With r2SCAN with half a core hole, we obtain for an O atom (neighbours Ga at 1.80 Å (which has 4 O), Ga at 1.86 Å (4 O), In at 2.38 Å (6 O)) in amorphous phase of InGaZnO4 (270 K/ps quench) (defect-free, melt-quenched sample 1, broadened by 1 eV, energy scale aligned to the experimental peak of ZnO) (remark: not checked against measurements; a learned potential made the glass) a peak cross-section of the O K-edge absorption (1st of 3 peaks) of 1.48 Mb, a peak cross-section of the O K-edge absorption (2nd of 3 peaks) of 0.75 Mb and a peak cross-section of the O K-edge absorption (3rd of 3 peaks) of 0.55 Mb.